According to r2SCAN, Y3Pd2Zn (P-3m1) has an imaginary dielectric function ε2 (interband only) at 0.5 eV of 75, an imaginary dielectric function ε2 (interband only) at 0.75 eV of 34, an imaginary dielectric function ε2 (interband only) at 1 eV of 16, an imaginary dielectric function ε2 (interband only) at 1.25 eV of 11, an imaginary dielectric function ε2 (interband only) at 1.5 eV of 6.9 and an imaginary dielectric function ε2 (interband only) at 2 eV of 7.5. According to r2SCAN, the Ca-La-Pd compound CaLa2Pd9 (R-3m) has an imaginary dielectric function ε2 (interband only) at 0.5 eV of 39, an imaginary dielectric function ε2 (interband only) at 0.75 eV of 44, an imaginary dielectric function ε2 (interband only) at 1 eV of 32, an imaginary dielectric function ε2 (interband only) at 1.25 eV of 33, an imaginary dielectric function ε2 (interband only) at 1.5 eV of 32 and an imaginary dielectric function ε2 (interband only) at 2 eV of 19. According to r2SCAN, HfPt2Al3 (Pmc21) has an imaginary dielectric function ε2 (interband only) at 0.5 eV of 68, an imaginary dielectric function ε2 (interband only) at 0.75 eV of 61, an imaginary dielectric function ε2 (interband only) at 1 eV of 49, an imaginary dielectric function ε2 (interband only) at 1.25 eV of 38, an imaginary dielectric function ε2 (interband only) at 1.5 eV of 31 and an imaginary dielectric function ε2 (interband only) at 2 eV of 23. According to r2SCAN, titanium vanadium phosphide (TiVP2) (P-3m1) has an imaginary dielectric function ε2 (interband only) at 0.5 eV of 48, an imaginary dielectric function ε2 (interband only) at 0.75 eV of 39, an imaginary dielectric function ε2 (interband only) at 1 eV of 35, an imaginary dielectric function ε2 (interband only) at 1.25 eV of 26, an imaginary dielectric function ε2 (interband only) at 1.5 eV of 20 and an imaginary dielectric function ε2 (interband only) at 2 eV of 17. At the r2SCAN level, NiV4GeC2 (P-6m2) shows an imaginary dielectric function ε2 (interband only) at 0.5 eV of 76, an imaginary dielectric function ε2 (interband only) at 0.75 eV of 54, an imaginary dielectric function ε2 (interband only) at 1 eV of 50, an imaginary dielectric function ε2 (interband only) at 1.25 eV of 46, an imaginary dielectric function ε2 (interband only) at 1.5 eV of 34 and an imaginary dielectric function ε2 (interband only) at 2 eV of 23. According to r2SCAN, the Zr-Ga-Bi compound Zr10Ga3Bi3 (P-62m) has an imaginary dielectric function ε2 (interband only) at 0.5 eV of 43, an imaginary dielectric function ε2 (interband only) at 0.75 eV of 34, an imaginary dielectric function ε2 (interband only) at 1 eV of 26, an imaginary dielectric function ε2 (interband only) at 1.25 eV of 26, an imaginary dielectric function ε2 (interband only) at 1.5 eV of 24 and an imaginary dielectric function ε2 (interband only) at 2 eV of 21. According to r2SCAN, the V-Ga-Al compound V2Ga3Al4 (C2/m) has an imaginary dielectric function ε2 (interband only) at 3 eV of 26 and an imaginary dielectric function ε2 (interband only) at 5 eV of 17. At the r2SCAN level, CaRh2PdGa4 (R-3m) shows an imaginary dielectric function ε2 (interband only) at 3 eV of 8.2 and an imaginary dielectric function ε2 (interband only) at 5 eV of 5.6.